First-principles data

formula & system & functional & remark & energy relative to the polar o-phase (Pca2_1) film [meV per formula unit] \\
\hline
strontium-doped ZrO2, antipolar orthorhombic phase (Pbca), 6.25% of cation sites doped, 3.12% of oxygen sites vacant as compensation & film constrained in plane to the (111) net of the polar phase, biaxially strained by 0%, own lowest-energy orientation, alloy modeled by one Zr30Sr2O62 SQS & DFT-r2SCAN & not checked against measurements & -18.7 \\
monoclinic (P21/c) ZrO2 with La on 6.25% of the cation sites and compensating vacancies on 1.56% of the O sites & clamped to the polar phase's (001) plane at -3% biaxial strain, in its own lowest orientation, one quasi-random Zr30La2O63 cell & DFT (LDA) & not checked against measurements & 0.3 \\
monoclinic (P21/c) ZrO2 with Ga on 12.5% of the cation sites and compensating vacancies on 3.12% of the O sites & clamped to the polar phase's (111) plane at 0% biaxial strain, in its own lowest orientation, one quasi-random Zr28Ga4O62 cell & DFT-PBEsol & not checked against measurements; the polar phase is strongly distorted; the monoclinic phase is strongly distorted & 24.0 \\
vacancy-compensated Gd-doped HfO2 (monoclinic, P21/c) with 6.25% Gd on cation sites and 1.56% vacancies on O sites & film constrained in plane to the (001) net of the polar phase, biaxially strained by -2%, own lowest-energy orientation, alloy modeled by one Hf30Gd2O63 SQS & r2SCAN+rVV10 & not checked against measurements & -12.0 \\
tetragonal ZrO2 (P42/nmc) & pinned to the (011) surface mesh of the polar phase at -1% biaxial strain, own lowest-energy film orientation & HSE06 on r2SCAN+rVV10 geometries & the same calculation in r2SCAN+rVV10 missed its lab check & 27.8 \\
vacancy-compensated Ga-doped Hf0.5Zr0.5O2 (monoclinic, P21/c) with 12.5% Ga on cation sites and 3.12% vacancies on O sites & film constrained in plane to the (111) net of the polar phase, biaxially strained by 0%, own lowest-energy orientation, alloy modeled by one Hf14Zr14Ga4O62 SQS & DFT-r2SCAN & not checked against measurements; the monoclinic phase is strongly distorted & 11.6 \\
tetragonal P42/nmc HfO2 with Y substituting 6.25% of the cation sites and charge-compensating vacancies on 1.56% of the O sites & film constrained in plane to the (001) net of the polar phase, biaxially strained by +3%, own lowest-energy orientation, alloy modeled by one Hf30Y2O63 SQS & r2SCAN+rVV10 & this method missed its lab check; the tetragonal cell is distorted, and is tetragonal only on average & -0.6 \\
monoclinic (P21/c) Hf0.5Zr0.5O2 with La on 6.25% of the cation sites and Ta on 6.25% of the cation sites & clamped to the polar phase's (001) plane at 0% biaxial strain, in its own lowest orientation, one quasi-random Hf14Zr14La2Ta2O64 cell & DFT-PBEsol & not checked against measurements & -31.4 \\
polar orthorhombic (Pca21) HfO2 with Ce on 12.5% of the cation sites & clamped to the polar phase's (111) plane at -2% biaxial strain, in its own lowest orientation, one quasi-random Hf28Ce4O64 cell & DFT (LDA) & not checked against measurements & -0.3 \\
gadolinium-doped ZrO2, antipolar orthorhombic phase (Pbca), 12.5% of cation sites doped, 3.12% of oxygen sites vacant as compensation & film constrained in plane to the (111) net of the polar phase, biaxially strained by 0%, own lowest-energy orientation, alloy modeled by one Zr28Gd4O62 SQS & r2SCAN+rVV10 & not checked against measurements; a more distorted form of the stress-free polar phase is lower & -17.6 \\
vacancy-compensated Y-doped Hf0.5Zr0.5O2 (monoclinic, P21/c) with 12.5% Y on cation sites and 3.12% vacancies on O sites & film constrained in plane to the (001) net of the polar phase, biaxially strained by +2%, own lowest-energy orientation, alloy modeled by one Hf14Zr14Y4O62 SQS & r2SCAN+rVV10 & not checked against measurements & -44.6 \\
vacancy-compensated Nd-doped HfO2 (monoclinic, P21/c) with 6.25% Nd on cation sites and 1.56% vacancies on O sites & film constrained in plane to the (111) net of the polar phase, biaxially strained by +2%, own lowest-energy orientation, alloy modeled by one Hf30Nd2O63 SQS & DFT (LDA) & not checked against measurements & -6.3 \\